r²SCAN+rVV10 run on GaS (R-3m), Be substitutional on S (Be_S), 1 in every 14 substituted finished: substitution energy = 4.57 eV
rev-vdW-DF2 run on TaCo2Al (Fm-3m), Sr substituting for Ta, 1 in 8 (remark: doubtful: it includes the strain energy of another functional's geometry) finished: substitution energy = 2.85 eV
r²SCAN run on Y6Si2SbTe3 (P-1), Ge substitutional on Si (Ge_Si), 1 in every 6 substituted finished: substitution energy = -0.45 eV
r²SCAN+SOC run on LaRhPdGa2 (I-4m2), Li substitutional on Pd (Li_Pd), 1 in every 5 substituted (remark: doubtful: it includes the strain energy of another functional's geometry) finished: substitution energy = 1.17 eV
r²SCAN run on TaIr4Al5 (P4/mmm), Ga substituting for Al (site 2 of 3), 1 in 20 finished: substitution energy = 0.69 eV
GGA-PBEsol run on Mn3Co4Pt (P-4m2), Ru substitutional on Co (Ru_Co) (site 2 of 3), 1 in every 16 substituted (remark: doubtful) finished: substitution energy = -0.02 eV
PET-MAD-S 1.6 (machine-learned potential) run on ordered Si0.5Ge0.5 (Imm2), S substitutional on Ge (S_Ge) (next to 4 Si), 1 in every 16 substituted finished: substitution energy = 1.49 eV
r²SCAN+rVV10+SOC run on delta′-Ti2N, Cd substitutional on Ti (Cd_Ti), 1 in every 20 substituted (remark: doubtful: it includes the strain energy of another functional's geometry) finished: substitution energy = 3.60 eV
r²SCAN run on Ga3AlP3As (Pmm2), Zn substitutional on Al (Zn_Al), 1 in every 4 substituted finished: substitution energy = 1.45 eV
rVV10 run on HfTe3 (P21/m), Ti substitutional on Hf (Ti_Hf), 1 in every 8 substituted finished: substitution energy = 0.53 eV
HSE run on Fe3Si (Fm-3m), Co substituting for Si, 1 in 8 (remark: doubtful: it includes the strain energy of another functional's geometry) finished: substitution energy = -1.16 eV
HSE run on LaRh2NiB (P2/m), Co substitutional on Ni (Co_Ni), 1 in every 6 substituted (remark: doubtful: it includes the strain energy of another functional's geometry) finished: substitution energy = 0.88 eV
HSE run on Ag6SiSO8 (I41/amd), Ta substitutional on Ag (Ta_Ag) (5-fold site), 1 in every 12 substituted finished: substitution energy = -1.91 eV
rVV10 run on TaMo3Se7Te (P1), P substitutional on Se (P_Se) (site 1 of 7), 1 in every 14 substituted finished: substitution energy = 1.03 eV
MS-PBEl run on Y2CS (R-3m), Si substitutional on C (Si_C), 1 in every 7 substituted (remark: doubtful: it includes the strain energy of another functional's geometry) finished: substitution energy = 0.70 eV
GGA-PBEsol run on NpSi2 (C2/c), Ca substitutional on Np (Ca_Np), 1 in every 8 substituted finished: substitution energy = -0.23 eV
AM05 run on Na2SnBr4 (Cmmm), Tl substitutional on Sn (Tl_Sn), 1 in every 4 substituted finished: substitution energy = 0.75 eV
r²SCAN+D3(BJ) run on Ti3VO8 (P2/m), Cl substituting for O (site 4 of 4), 1 in 32 (remark: doubtful: it includes the strain energy of another functional's geometry) finished: substitution energy = 2.67 eV
r²SCAN run on Sr2ZnAl3 (Cm), La substitutional on Sr (La_Sr) (site 2 of 2), 1 in every 8 substituted finished: substitution energy = -0.70 eV
MACE-MPA-0 (machine-learned potential) run on Ti4C2SbP (P-6m2), Ge substituting for Sb, 1 in 4 finished: substitution energy = -0.51 eV
BLYP run on SrCa2WN4 (Pmn21), Ag substitutional on Sr (Ag_Sr), 1 in every 4 substituted (remark: doubtful: it includes the strain energy of another functional's geometry) finished: substitution energy = 4.82 eV
HSE run on W2SSeTe2 (P3m1), As substituting for Se, 1 in 4 (remark: doubtful: it includes the strain energy of another functional's geometry) finished: substitution energy = 1.59 eV
r²SCAN run on Cs2CdSnCl6 (Fm-3m), S substituting for Cl, 1 in 18 finished: substitution energy = 2.28 eV
HSE run on TaPd (P4/nmm), As substitutional on Ta (As_Ta), 1 in every 16 substituted finished: substitution energy = 0.55 eV